Computed values

With HSE06+D3(BJ), we obtain for the W_Hf substitutional defect near the interface of amorphous HfO2 on 1L WSe2 (z = 3.4 Å into a-HfO2 (z = 0 at interface 1), bonding neighbors: 6 O) (remark: one site in one model) a M_tot (spin) for charge state +1 of 1 Bohr magnetons, a closest-neighbor bond length of the W atom, to O, charge state +1 of 1.885 Å, an intrinsic atomic orbital (IAO) partial charge of W in charge state +1 of 1.80 e and a Hirshfeld spin on the main spin-bearing atom, W, q = +1 of 0.75 Bohr magnetons.
Calculations on an O atom (bonded to 1 Ga and 3 Zn; 3.30 Å from the defect) at an O vacancy (charge 0; the missing O was bonded to 4 Zn; nearest metals Zn at 1.6 Å, Zn at 1.7 Å, Zn at 1.7 Å, Zn at 2.0 Å and Zn at 3.1 Å) in amorphous gallium zinc oxide with an atomic Ga:Zn ratio of 1:5 with r²SCAN (remark: such values missed their lab check; a learned potential made the glass) yield a C_Q (e²qQ/h) of ¹⁷O of 3.90 MHz and an electric field gradient asymmetry parameter of 0.78.
With r²SCAN, we obtain for an O atom (bonded to 2 In and 1 Ga; 3.50 Å from the defect) at interstitial H (charge -1; as a hydroxyl; nearest metals Ga at 2.4 Å, Ga at 2.4 Å, In at 3.0 Å, In at 3.0 Å and Zn at 3.3 Å) in amorphous In-Ga-Zn oxide (In:Ga:Zn = 3:1:1) (remark: not checked against measurements; a learned potential made the glass; metals trap two of the electrons, and in HSE06 such forms are almost never as stable as charge +1; includes a lasting rearrangement of the glass; without the cell's charged background, about 0.2 eV higher per unit of positive charge; with the core hole its sign may differ) an initial-state oxygen 1s core-electron binding energy minus its mean value in the film without defects of -0.06 eV and a change in the atom's initial-state O 1s binding energy on introducing the defect of -0.27 eV.
With r²SCAN, we obtain for a Ga atom (bonded to 4 O; 3.53 Å from the defect) at interstitial H (charge -1; as H on metal; nearest metals Zn at 1.7 Å, Ga at 1.7 Å, Zn at 2.7 Å, Zn at 3.0 Å and Zn at 3.1 Å) in amorphous gallium zinc oxide with an atomic Ga:Zn ratio of 1:2 (remark: such values missed their lab check; a learned potential made the glass; usually not the lowest form at this charge) a gallium-71 quadrupolar coupling C_Q of 4.8 MHz and an electric field gradient asymmetry parameter of 0.61.